Calculated properties

| crystal | space group | case | functional | calculated band gap [eV] |
|---|---|---|---|---|
| monoclinic HfZr2SiO8 | C2/m | - | PBEsol | 2.5 |
| hexagonal Na2Se | P63/mmc | lattice parameters set to Na2S values | r2SCAN | 2.3 |